Formula & Space group & Functional & Magnetic moment per atom [μB per atom] \\
\hline
OsSiTe & P2$_1$/c & r2SCANh & 0.0 \\